Calculated properties

ZrO2(-111) (monoclinic, hydroxylated, bridging OH at 4.5 nm⁻²), Co atom (in C12H10Co2O6; bonded to 6 C and Co) of reacted dicobalt hexacarbonyl tert-butylacetylene (rearranged), adsorption density 0.75 nm⁻² | PBEsol ΔSCF on r²SCAN+rVV10 geometries (remark: its lab check passed, but had no case like this; its calibration, in a metal, may not carry over; other products may be lower; less sure for a transition metal in a compound) | core-level Co 2p3/2 binding energy (from the vacuum level of the adsorbate-free surface, calibrated to one measured line): 785.96 eV
wurtzite AlN (space group P63mc), Y on Al's site next to interstitial N, charge +2, spin 1/2, about C1 symmetry, nucleus: N with 4 Al at 1.82 to 1.91 Å, 3.33 Å from the atom with the most spin | r²SCAN on HSE06 geometries (remark: in a test radical the isotropic part was over 25% off the all-electron value) | isotropic ¹⁴N hyperfine coupling a: 6.21 MHz | axial ¹⁴N hyperfine coupling b (A∥ = a + 2b): 1.75 MHz
GaP (F-43m) with O on 6.25% of the P sites (1.5×10²¹ cm⁻³), periodic array of neutral dopants, at the undoped r2SCAN lattice, no spin-orbit coupling | HSE06 on r²SCAN geometries (remark: not checked against measurements) | calculated mean energy of the minority-spin impurity band in the gap (above the valence band edge): 1.86 eV | calculated bottom of the minority-spin impurity band in the gap (above the valence band edge): 1.20 eV | calculated top of the minority-spin impurity band in the gap (above the valence band edge): 2.02 eV | filling of the minority-spin impurity band in the gap: 25 % | share on O of the minority-spin impurity band in the gap: 8 % | share on O's neighbors of the minority-spin impurity band in the gap: 39 %
α-Al2O3 (space group R-3c), Hf on Al's site next to Mg on Al's site, charge 0, atom: Hf with 6 O at 1.95 to 2.15 Å, part of the defect | r²SCAN ΔSCF (remark: such values missed their lab check, which had only other elements; the frozen core may make Hf's shifts 10 to 20% too large) | core-level Hf 4f binding-energy shift (relative to Hf on Al's site at charge +1): -0.52 eV | initial-state part of the Hf 4f shift (relative to Hf on Al's site at charge +1): -0.52 eV | final-state (screening) part of the Hf 4f shift (relative to Hf on Al's site at charge +1): 0.00 eV
HZO (space group Pc, #7), pair made of Mg replacing Hf and N replacing O, polar orthorhombic phase, Hf and Zr in alternate (001) planes, charge +3, at a 3-fold site of O, C1 symmetry, local vibrational mode: the 2nd highest of 3, an asymmetric O-N-O stretch | DFT-r2SCAN (remark: its lab check passed, but had no case like this) | isotope shift of the harmonic wavenumber (¹⁵N in place of ¹⁴N at the defect's N): -26.1 cm-1
the reaction cyclo[C(CH2CH)CHCHCHCH]* + O* → cyclo[C(CH2C)CHCHCHCH]* + OH* on Ir(100) | harmonic transition-state theory on optB88-vdW//rev-vdW-DF2 (remark: the same calculation in rev-vdW-DF2 missed its lab check on barriers; a lower minimum lies just before the saddle) | log10 of the forward rate constant in s⁻¹ (200 °C, per site at unit coverages): 8.6 | log10 of the forward rate constant in s⁻¹ (300 °C, per site at unit coverages): 9.4 | log10 of the forward rate constant in s⁻¹ (400 °C, per site at unit coverages): 9.9
clean (111) surface of Cu2O, surface Cu atom (bonded to O; 1.1 Å below the adsorbate-free surface's top heavy atom; one of 2 alike) beside reacted NF3 (split into NO (with O from the slab, with no bond to the surface) and 3 × F (on Cu)), adsorption density 0.81 nm⁻² | r²SCAN+rVV10 (remark: another termination may be more stable; the surface is metastable, as it has a lower form; includes a rearrangement of the slab; other products may be lower) | bond length Cu-O: 1.89 Å
Ru (space group P63/mmc), randomly placed Ta atoms on Ru sites, 6.2 per 100 lattice sites | r²SCAN on PBEsol geometries | rough share of the projected density of states at the Fermi level (on Ru): 95 % | rough share of the projected density of states at the Fermi level (on Ta): 5 %
non-crystalline In-Zn oxide of metal composition In:Zn = 1:2, O atom (neighbours Zn at 1.96 Å (which has 4 O), Zn at 1.97 Å (4 O), Zn at 1.99 Å (4 O), Zn at 2.04 Å (4 O)), no defects, quench no. 2, restructured to lower energy, spectral broadening 1 eV, energy calibration based on the experimental peak position of ZnO | r²SCAN with a full core hole (remark: such values missed their lab check; a learned potential made the glass) | onset of the O K-edge absorption (where the cross-section reaches 0.25 Mb): 532.22 eV | centroid of the O K-edge absorption (over 528 to 548 eV): 538.67 eV | peak energy of the O K-edge absorption (1st of 2 peaks): 534.5 eV | peak energy of the O K-edge absorption (2nd of 2 peaks): 539.5 eV
clean GaAs(111)A-(2×2) surface, reaction AsH2C(CH3)3(g) → AsHC(CH3)3* + H* (dissociative adsorption; AsHC(CH3)3 goes to the Ga atom and H to the As atom) at two bonded surface atoms (bare Ga and bare As), periodic surface cell, 1.66 nm² | rev-vdW-DF2//r²SCAN+rVV10 (remark: r2SCAN+rVV10 missed its lab check on barriers) | activation barrier (from the adsorbed state): 1.12 eV | transition-state energy (relative to the separated reactants): 0.53 eV | reverse barrier: 0.91 eV | overall barrier (largest rise from any state to a later one): 1.12 eV
MgO (space group Fm-3m), B on Mg's site next to interstitial H, charge +1, spin 1/2, about Cs symmetry, nucleus: Mg with 6 O at 2.03 to 2.12 Å and 1 B at 2.52 Å, 2.52 Å from the atom with the most spin, mean of 2 alike | DFT-HSE06 (remark: this charge is never the stable one; the isotropic part lacks core polarization) | principal ²⁵Mg hyperfine value (smallest in size): -1.56 MHz | principal ²⁵Mg hyperfine value (middle in size): -1.59 MHz | principal ²⁵Mg hyperfine value (largest in size): -2.00 MHz
Nb replacing one Rh atom at a depth of 3.3 Å in Si-terminated RhSi(011) (MnP structure), indices refer to a cell with b < a < c | rev-vdW-DF2 | height of Nb above the clean surface's top atoms: -3.12 Å | displacement of Nb from the lattice site: 0.22 Å | distance from Nb to the nearest Si: 2.56 Å | distance from Nb to the nearest Rh: 2.71 Å | Bader charge of Nb: 1.07 e | largest displacement of a host atom: 0.28 Å
bare tetragonal SrTiO3(001), TiO2-ended, ordered monolayer of the alcohol C8H18O (R-OH → RO* + H*, R = octyl, H* on a surface anion), molecular coverage 3.3 nm⁻², 1 per periodic cell | optB88-vdW on rev-vdW-DF2 geometries (remark: this kind of calculation missed its lab check; such changes were mostly too negative) | change in work function on coating (the step in the vacuum level, with no band bending): -0.67 eV
Ru substituting for Sc at the coincidence interface of Al3Sc(111) with Ru(0001), preferred site, one solute per 0.87 nm², interface cell of 3:13 surface cells, relative rotation 16.1°, strain applied to Ru 2.7% and 2.7% | DFT-r2SCAN (remark: an idealized interface, with no sites tried inside the Ru) | shortest Ru-Al distance from the solute: 2.57 Å | shortest Ru-Ru distance from the solute: 2.97 Å | Bader charge of the Ru solute: -2.72 e | Voronoi volume of the Ru solute: 15.0 Å³
additional iridium atom in the amorphous Ta2O5 matrix, q = +2, EF = Eg/2 above the VBM, average of the lowest-energy sites of all cells | r²SCAN+rVV10 on r²SCAN geometries (remark: not checked against measurements; a learned potential made the glass) | solution energy (against bulk Ir): 2.17 eV | solution energy (against a free Ir atom): -5.41 eV
reaction Co(EtCp)2(g) + AlCl3(g) + 13/2 H2(g) → CoAl(s) + 7 C2H4(g) + 3 HCl(g) | rev-vdW-DF2 (remark: this method missed its lab check, putting depositions too far uphill) | electronic reaction energy: 3.74 eV | reaction free energy with each gas at 1 bar (200 °C): 2.32 eV | reaction free energy with each gas at 1 bar (300 °C): 1.92 eV | reaction free energy with each gas at 1 bar (400 °C): 1.54 eV